Crystal & Space group & System & Method & Remark & CBM effective mass [mₑ] \\
\hline
PbSrSn$_2$O$_6$ & Pmm2 & - & r²SCAN & - & 0.27 \\
CdZnGe2O6 & R3 & - & revPBE & - & 0.18 \\
Hf$_2$Zr$_2$SnS$_{10}$ & P-3m1 & +0.75% biaxial strain in the (0001) plane & PBE+D3(BJ) & - & 0.61 \\
Ta$_3$VO$_{10}$ & Amm2 & - & PBEsol & doubtful & 1.29 \\
SnSi$_2$O$_6$ & C2 & +1.2% biaxial strain in the (100) plane & revPBE+D3(BJ) & - & 0.59 \\
MoSSe & P3m1 & +1.5% biaxial strain in the (0001) plane, other dimensions held & GFN1-xTB (tight binding) & doubtful: it relaxed to a cell whose proportions differ from the given one's by over 8% & 0.80 \\
Ba$_3$TiO$_5$ & I4/mcm & - & PBE & doubtful & 1.47 \\
NaLiNb2O6 & R3 & +0.8% biaxial strain in the (11-20) plane & PBE & - & 1.42 \\
ordered AlIn$_{0.5}$Ga$_{0.5}$O$_3$ & P-3m1 & +1.5% uniaxial strain along [0001] & LDA & - & 0.29 \\
In3Al4P5As2 & Cm & +3.6% shear strain between [001] and [010] & PBE & - & 0.11 \\
BaSr$_2$Zr$_3$O$_9$ & P-3m1 & - & PBE & - & 0.50 \\
LuAl$_3$O$_6$ & R3 & - & r²SCAN & - & 0.42 \\
Rb$_2$KFeF$_6$ & Fm-3m & - & WC & doubtful & 8.89 \\
La$_2$PbHfO$_6$ & R-3 & at 2 GPa & PBE & - & 1.87 \\
pyrargyrite (Ag$_3$SbS$_3$) & - & at 1 GPa & PBEsol & - & 0.40 \\
In$_2$Ga$_3$AlN$_6$ & P3m1 & - & PBEsol & - & 0.12 \\